crystal; case; method; remark; result
Ir single atom + V_Se(top) in free-standing 1T-PtSe2 monolayer; adsorbed from above; r2SCAN+rVV10; this method missed its lab check; out-of-plane position relative to the sheet centre plane 1.30 Å
Sb single atom + V_S(top) in free-standing 1T-PtS2 monolayer; adsorbed from above; r2SCAN+rVV10; this method missed its lab check; out-of-plane position relative to the sheet centre plane 1.68 Å
single Sb atom on freestanding 1H-NbS2 monolayer with one S vacancy in the top S layer; adsorbed from above; rev-vdW-DF2; the same calculation in r2SCAN+rVV10 missed its lab check; out-of-plane position relative to the sheet centre plane 2.36 Å
single Co atom on suspended single-layer InSe with one V_Se in the top face; in the ground-state configuration; r2SCAN+rVV10; -; "out-of-plane position relative to the sheet centre plane 0.14 Å; electrons lost by Co according to Bader charge analysis -0.31 e; Hirshfeld-partitioned spin magnetization on Co 1.00 μ_B; total magnetic moment 1 μ_B; shortest Co-In distance 2.50 Å"